DFT results

HSE06-D3(BJ)//r2SCAN+rVV10 run on α-cristobalite SiO2(101) with 4.9 Si-H per 100 Å², etch step (*O)3SiH + HF(g) + H2O(g) → (*O)2SiHF + *OH + H2O(g) (HF breaking the Si-O back bond, with H2O as the proton's relay), simulation box with 1.63 nm² in-plane area finished: calculated pre-reaction bandgap of the thin slab with surface states = 8.43 eV, highest occupied orbital energy of the initial slab on the absolute vacuum scale = -8.94 eV, pre-reaction lowest unoccupied energy level of the slab with respect to vacuum = -0.51 eV, calculated energy gap Eg of the thin slab with its surface states at the transition state = 7.31 eV, calculated post-step slab gap (thin slab, incl. surface states, free of gaseous products) = 8.08 eV, vacuum-referenced energy of the slab's highest occupied state after reaction and desorption of any volatile product = -8.73 eV